Computed values

Cs5Mo4AsO16 (P-1) / r2SCAN, harmonic / lowest optical phonon at Γ (negative if imaginary) by r2SCAN 25 cm⁻¹ / highest phonon at Γ without the LO shift by r2SCAN 954 cm⁻¹ / lowest phonon among the waves that double the cell (negative if imaginary) by r2SCAN 18 cm⁻¹ / most imaginary phonon (negative, or 0 if there is none) by r2SCAN 0 cm⁻¹ / top of the phonon spectrum by r2SCAN 959 cm⁻¹ / mean phonon frequency by r2SCAN 318 cm⁻¹
GeO5Sr3 (Pa-3) / GGA-PBEsol / net magnetic moment 0.00 μB per atom
LiNdSe2 (R-3m) / r2SCAN+rVV10 / formation energy -1.92 eV per atom
GeY (Pnma) / r²SCAN / density 5.91 g/cm³ / energy above competing phases -34 meV/atom / cohesive energy 4.97 eV/atom / states at Fermi level 0.41 per eV per atom
C2Pb3Zr4 (P63/mmc), (0001) surface / r²SCAN / adsorption energy of whole H2O in r2SCAN -0.10 eV
Ag2CsPaS2Te2 (C2/m) / r2SCANh / calculated band gap 0.89 eV
CsKO3Sn2 (R32) / r²SCAN / formation energy -1.57 eV per atom
HfO7Ta2 (Pnma) / HSE / calculated band gap 4.76 eV
HfO40Sn4TcTi14 (P-1) / r²SCAN / energy above competing phases 36 meV/atom / cohesive energy 6.35 eV/atom
MgNTi2 (P-3m1) / r²SCAN / volume 14.6 Å³ per atom
FGaH2O2 (P-1) / HSE / calculated band gap 5.89 eV
CaNiPt4 (P-6m2) / r²SCAN / bulk modulus 172 GPa
Bi8In3IrO28SbTa3 (P1), (100) surface / r²SCAN (remark: perhaps lowered by a distortion) / surface energy 0.91 J/m²
hexagonal GaO3Y (P63cm), (11-20) surface / r²SCAN / surface energy 0.89 J/m²
B4Fe4Li (P42/n) / r²SCAN / net magnetic moment 0.00 μB per atom
Rh3ScSn2 (P6mm) / r²SCAN / density 8.55 g/cm³ / cohesive energy 5.11 eV/atom / states at Fermi level 0.275 per eV per atom
Ba23AgW7TcO48 (F-43m) / r2SCANh / formation energy -2.72 eV per atom
AcCuO3 (Pm-3m) / r2SCAN+U / volume 12.0 Å³ per atom
Fe6Ge6Mg (P6/mmm) / r²SCAN / density 7.34 g/cm³ / energy above competing phases 24 meV/atom / cohesive energy 4.13 eV/atom / states at Fermi level 0.25 per eV per atom [measured: density = 7.3 g/cm³]
ScSi2Y2 (P4/mbm) / GGA-PBEsol / volume 21.6 Å³ per atom
Ta20Si13 (C2/c) / GGA-PBEsol / density 12.89 g/cm³ / energy above competing phases 33 meV/atom / states at Fermi level 0.42 per eV per atom
O7Sr8 (P4/mmm) / r2SCAN+rVV10 / volume 18.6 Å³ per atom
AlS (P63/mmc) / r2SCAN+D4 / bulk modulus 33 GPa
In13Ga14Sn2P27 (P1), no spin / r2SCANh / volume 23.1 Å³ per atom
BC3Hf8N4 (R-3m) / GGA-PBEsol / bulk modulus 255 GPa
MoSeTe (P-6m2), (10-13) surface / r2SCAN+rVV10 (remark: may be polar) / surface energy 0.95 J/m²
BeN4Si2Zn (Pmn21) / HSE / formation energy -1.04 eV per atom
CuLiMgS4Sn (Pc), (101) surface / r²SCAN / surface energy 0.53 J/m²
SnH6C2P2O6 (P31c) / r2SCAN+rVV10 / density 2.47 g/cm³ / energy above competing phases -7 meV/atom / cohesive energy 4.63 eV/atom
FeRuSi2 (P21) / r²SCAN / volume 12.3 Å³ per atom
Ir3Nb3Os2 (P42/n) / r²SCAN / volume 15.4 Å³ per atom
Zn4GeS6 (I-42d), (110) surface / r²SCAN / surface energy 0.58 J/m²